Simulation summary

[DFT-r2SCAN] m-HfO2, nitrogen-on-oxygen substitution paired with a titanium-on-hafnium substitution (NO–TiHf), +3 charge state, on the oxygen site with 3 hafnium neighbors between 2.04 and 2.14 Å (remark: such values missed their lab check): initial-state O 1s binding-energy shift from the perfect crystal (one atom 1.5 Å from the defect's centre) = 3.13 eV, initial-state O 1s binding-energy shift from the perfect crystal (one atom 1.9 Å from the defect's centre) = 2.79 eV, initial-state O 1s binding-energy shift from the perfect crystal (one atom 2.2 Å from the defect's centre) = 1.07 eV, initial-state O 1s binding-energy shift from the perfect crystal (one atom 2.5 Å from the defect's centre) = 0.91 eV, initial-state O 1s binding-energy shift from the perfect crystal (one atom 2.9 Å from the defect's centre) = 0.94 eV, initial-state O 1s binding-energy shift from the perfect crystal (mean over 2 atoms 3.2 Å from the defect's centre, the lower in value of 2 sorts there) = 0.55 eV
[DFT-r2SCAN] beta-Ga2O3 [C2/m], indium-on-gallium substitution paired with a zinc-on-gallium substitution (InGa–ZnGa), -1 charge state, on the gallium site with 6 oxygen neighbors between 1.94 and 2.07 Å (remark: such values missed their lab check): initial-state O 1s binding-energy shift from the perfect crystal (one atom 1.4 Å from the defect's centre) = -0.73 eV, initial-state O 1s binding-energy shift from the perfect crystal (one atom 1.5 Å from the defect's centre) = -0.79 eV, initial-state O 1s binding-energy shift from the perfect crystal (one atom 2.4 Å from the defect's centre) = -0.78 eV, initial-state O 1s binding-energy shift from the perfect crystal (one atom 2.5 Å from the defect's centre) = -0.46 eV, initial-state O 1s binding-energy shift from the perfect crystal (one atom 2.6 Å from the defect's centre) = -0.76 eV, initial-state O 1s binding-energy shift from the perfect crystal (one atom 2.7 Å from the defect's centre) = -0.42 eV
[DFT-r2SCAN] A-La2O3, bismuth-on-lanthanum substitution (BiLa), defect charge of 0 (remark: such values missed their lab check): initial-state O 1s binding-energy shift from the perfect crystal (one atom 2.2 Å from the defect's centre) = 0.40 eV, initial-state O 1s binding-energy shift from the perfect crystal (mean over 3 atoms 2.3 Å from the defect's centre) = 0.29 eV, initial-state O 1s binding-energy shift from the perfect crystal (mean over 3 atoms 3.0 Å from the defect's centre) = -0.09 eV, initial-state O 1s binding-energy shift from the perfect crystal (one atom 3.8 Å from the defect's centre) = 0.01 eV
[DFT-r2SCAN] rhombohedral LaAlO3 [R-3c], N on O's site next to N on O's site, charge 0 (remark: such values missed their lab check): initial-state O 1s binding-energy shift from the perfect crystal (one atom 2.6 Å from the defect's centre, the lower in value of 2 sorts there) = -0.25 eV, initial-state O 1s binding-energy shift from the perfect crystal (one atom 2.6 Å from the defect's centre, the higher in value of 2 sorts there) = -0.14 eV, initial-state O 1s binding-energy shift from the perfect crystal (one atom 2.8 Å from the defect's centre) = -0.13 eV, initial-state O 1s binding-energy shift from the perfect crystal (one atom 3.2 Å from the defect's centre, the lower in value of 2 sorts there) = -0.06 eV, initial-state O 1s binding-energy shift from the perfect crystal (one atom 3.2 Å from the defect's centre, the higher in value of 2 sorts there) = 0.12 eV, initial-state O 1s binding-energy shift from the perfect crystal (mean over 2 atoms 3.4 Å from the defect's centre) = 0.02 eV
[DFT-r2SCAN] alpha-Al2O3 [R-3c], magnesium-on-aluminum substitution paired with a copper interstitial (Mg_Al–Cu_i), defect charge of 0 (remark: such values missed their lab check): initial-state O 1s binding-energy shift from the perfect crystal (mean over 3 atoms 1.8 Å from the defect's centre) = -0.03 eV, initial-state O 1s binding-energy shift from the perfect crystal (mean over 3 atoms 2.7 Å from the defect's centre) = -0.44 eV, initial-state O 1s binding-energy shift from the perfect crystal (mean over 3 atoms 2.8 Å from the defect's centre) = 0.37 eV, initial-state O 1s binding-energy shift from the perfect crystal (one atom 4.6 Å from the defect's centre) = 0.23 eV